Task: estimate the r²SCAN+rVV10 result for DyInS$_2$ [R$\bar{3}$m].
Answer: mass per unit volume 5.64 g/cm³ and decomposition energy ΔE$_d$ (compound minus competing phases) 72 meV/atom

Task: estimate the DFT (r2SCAN) result for BeSnAsP [Cc].
Answer: mass per unit volume 4.61 g/cm³, decomposition energy ΔE$_d$ (compound minus competing phases) 5 meV/atom and atomization energy per atom 3.60 eV per atom

Task: estimate the DFT (r2SCAN) result for CrMnB8 [P21212].
Answer: mass per unit volume 4.43 g/cm³, decomposition energy ΔE$_d$ (compound minus competing phases) 1 meV/atom, atomization energy per atom 5.85 eV per atom and DOS(E$_F$) 0.08 per eV per atom

Q: What does DFT-PBEsol give for ZrTa$_2$SnC$_2$ [R3m]?
A: The mass per unit volume is 11.03 g/cm³, the decomposition energy ΔE$_d$ (compound minus competing phases) is 41 meV/atom and the DOS(E$_F$) is 0.40 per eV per atom.

In experiments on MoO3 (orthorhombic, Pnma), the density is 4.692 g/cm³.
Task: estimate the r²SCAN+U result for molybdenum(VI) oxide [Pnma].
Answer: mass per unit volume 4.24 g/cm³ and decomposition energy ΔE$_d$ (compound minus competing phases) 53 meV/atom

Task: estimate the DFT (r2SCAN) result for Sr2Ru3O8 [C2/m].
Answer: mass per unit volume 5.60 g/cm³, decomposition energy ΔE$_d$ (compound minus competing phases) 39 meV/atom and atomization energy per atom 5.29 eV per atom

Task: estimate the DFT (r2SCAN) result for Zn2PtO4 [Imma].
Answer: mass per unit volume 8.26 g/cm³, decomposition energy ΔE$_d$ (compound minus competing phases) 13 meV/atom and atomization energy per atom 4.05 eV per atom

Task: estimate the r²SCAN+rVV10 result for Ni$_6$HgIn [P$\bar{6}$m2].
Answer: mass per unit volume 10.99 g/cm³, decomposition energy ΔE$_d$ (compound minus competing phases) 129 meV/atom, atomization energy per atom 4.03 eV per atom and DOS(E$_F$) 0.93 per eV per atom

Task: estimate the r²SCAN+U result for LuTiO$_3$ perovskite.
Answer: mass per unit volume 7.97 g/cm³ and decomposition energy ΔE$_d$ (compound minus competing phases) -10 meV/atom

Task: estimate the DFT (r2SCAN) result for Sr$_3$Cd$_3$Si$_4$O$_{14}$ [Cm].
Answer: mass per unit volume 4.44 g/cm³, decomposition energy ΔE$_d$ (compound minus competing phases) 32 meV/atom and atomization energy per atom 5.51 eV per atom

Task: estimate the DFT (r2SCAN) result for Ni4ZnB4 (nickel zinc boride) [Immm].
Answer: mass per unit volume 7.39 g/cm³, decomposition energy ΔE$_d$ (compound minus competing phases) 47 meV/atom, atomization energy per atom 5.18 eV per atom and DOS(E$_F$) 0.23 per eV per atom

Q: What does DFT (r2SCAN) give for Sc$_3$B$_5$Sb [P$\bar{3}$m1]?
A: The mass per unit volume is 4.48 g/cm³, the atomization energy per atom is 5.86 eV per atom and the DOS(E$_F$) is 0.349 per eV per atom.

Q: What does r²SCAN+U give for Ti$_6$CCl$_{14}$ [Cmce]?
A: The mass per unit volume is 2.78 g/cm³ and the decomposition energy ΔE$_d$ (compound minus competing phases) is 69 meV/atom.

Task: estimate the DFT (r2SCAN) result for Sc$_2$TiTa$_2$N$_5$ [R$\bar{3}$m].
Answer: mass per unit volume 8.97 g/cm³, decomposition energy ΔE$_d$ (compound minus competing phases) 79 meV/atom, atomization energy per atom 7.06 eV per atom and DOS(E$_F$) 0.17 per eV per atom

Q: What does DFT (r2SCAN) give for Cs$_{11}$Sb$_3$O$_{13}$ [P1]?
A: The mass per unit volume is 4.47 g/cm³, the decomposition energy ΔE$_d$ (compound minus competing phases) is 38 meV/atom and the atomization energy per atom is 3.54 eV per atom.

Task: estimate the DFT (r2SCAN) result for Co$_3$Rh$_3$Al$_2$ [P4/mmm].
Answer: mass per unit volume 8.93 g/cm³, atomization energy per atom 5.28 eV per atom and DOS(E$_F$) 0.53 per eV per atom

Q: What does DFT-PBEsol give for Nb$_{16}$InPbSi$_6$C$_8$ [P$\bar{6}$]?
A: The mass per unit volume is 7.59 g/cm³, the decomposition energy ΔE$_d$ (compound minus competing phases) is 96 meV/atom and the DOS(E$_F$) is 0.39 per eV per atom.

Q: What does r²SCAN+rVV10 give for ordered Sn$_{0.5}$Ge$_{8.5}$As [I$\bar{4}$]?
A: The mass per unit volume is 5.35 g/cm³, the decomposition energy ΔE$_d$ (compound minus competing phases) is 25 meV/atom and the atomization energy per atom is 3.92 eV per atom.

Task: estimate the DFT (r2SCAN) result for ordered Sc$_{0.2}$Al$_{0.8}$N [P6$_3$mc].
Answer: mass per unit volume 3.42 g/cm³, decomposition energy ΔE$_d$ (compound minus competing phases) 106 meV/atom and atomization energy per atom 5.87 eV per atom

Q: What does r²SCAN+U give for CrTaMo$_2$O$_{10}$ [P4/n]?
A: The mass per unit volume is 5.28 g/cm³ and the decomposition energy ΔE$_d$ (compound minus competing phases) is 82 meV/atom.

Task: estimate the DFT (r2SCAN) result for K$_2$Th$_2$Se$_5$ [Cmc2$_1$].
Answer: mass per unit volume 5.10 g/cm³, decomposition energy ΔE$_d$ (compound minus competing phases) 40 meV/atom and atomization energy per atom 4.80 eV per atom

Task: estimate the r²SCAN+rVV10 result for KHf4Si6Te2 [Cmmm].
Answer: mass per unit volume 7.60 g/cm³, decomposition energy ΔE$_d$ (compound minus competing phases) 31 meV/atom, atomization energy per atom 5.48 eV per atom and DOS(E$_F$) 0.24 per eV per atom

Task: estimate the DFT (r2SCAN) result for RbBiO$_3$ [Fd$\bar{3}$m].
Answer: mass per unit volume 6.59 g/cm³, decomposition energy ΔE$_d$ (compound minus competing phases) 32 meV/atom and atomization energy per atom 3.54 eV per atom

Q: What does DFT (r2SCAN) give for LiSc5Al2 [P4/mmm]?
A: The mass per unit volume is 2.81 g/cm³, the decomposition energy ΔE$_d$ (compound minus competing phases) is 94 meV/atom, the atomization energy per atom is 3.80 eV per atom and the DOS(E$_F$) is 0.91 per eV per atom.